Calculated properties

hybrid DFT (HSE06) run on rhombohedral YLaAsSb [#160], point defect Sb_i (q = 0), calculated in a cell of 28 atoms finished: DOS within ~0.4 eV of E_F = 0.189 states/eV per atom
DFT (r2SCAN) run on trigonal Al3Pt2Y [#164], point defect Zn_Al, 1/27 substitution finished: DOS within ~0.4 eV of E_F = 0.357 states/eV per atom
SCAN run on L12 Al3Ti finished: DOS within ~0.4 eV of E_F = 0.530 states/eV per atom
DFT (PBEsol) run on trigonal Ag2RhMg6 [#164], point defect O_i (q = 0), calculated in a cell of 36 atoms finished: DOS within ~0.4 eV of E_F = 0.352 states/eV per atom
BEEF-vdW run on tetragonal Pd2GdO4 [#88] finished: DOS within ~0.4 eV of E_F = 0.512 states/eV per atom, spin polarization P close to the Fermi level = 4.93 %, largest on-site spin moment = 6.750 Bohr magnetons
DFT (PBEsol) run on body-centered cubic Nb, point defect Ba_Nb, with 12.5% barium finished: DOS within ~0.4 eV of E_F = 1.217 states/eV per atom
DFT (r2SCAN) run on tetragonal AlCuPd2 [#139], point defect Fe_Pd, with 10% iron finished: DOS within ~0.4 eV of E_F = 0.334 states/eV per atom, spin polarization P close to the Fermi level = -24.11 %, net spin magnetisation per cell = 2.334 Bohr magnetons, largest on-site spin moment = 2.691 Bohr magnetons
GAM run on cubic Co5Zr [#216], point defect Co_Zr (q = 0), calculated in a cell of 24 atoms finished: DOS within ~0.4 eV of E_F = 1.400 states/eV per atom, spin polarization P close to the Fermi level = -71.69 %, net spin magnetisation per cell = 33.73 Bohr magnetons, largest on-site spin moment = 1.989 Bohr magnetons